Crystal  Symmetry  System  Theory  Remark  CBM effective mass [m_0]
Ge$_2$Se$_5$  C2/m  -  GGA-PBEsol  doubtful: the gap is so narrow that the bands may be inverted  0.15
orthorhombic BaSi$_2$  -  +2.4% equibiaxial strain in (100)  GGA-PBEsol  -  0.35
Ca6STeSe4  C2/m  -  r²SCAN  doubtful  0.40
magnesium mercury zinc selenide MgHg$_2$Zn$_3$Se$_6$  Cm  -  mBJ  -  0.18
C18H14O2S2  P-1  -  DFT-LDA  -  1.18
GeSc$_2$S$_4$  Cmme  -  DFT-LDA  -  0.60
PbGeSeO$_6$  P312  -  r²SCAN  -  0.43
ordered Mg$_{0.5}$Zn$_{0.5}$Se  R3m  +2.4% equibiaxial strain in (10$\bar{1}$0)  HSE  -  0.16
rubidium lithium platinum fluoride RbLiPtF$_6$  P312  -  GGA-PBEsol  doubtful  6.78
strontium calcium antimonide SrCaSb  I4/mmm  -  r²SCAN  doubtful  0.61
InAl4As4Sb  R3m  -1% biaxial strain in the (0001) plane  HSE  doubtful  0.11
GdAsO4  I41/a  -  r²SCAN  -  1.35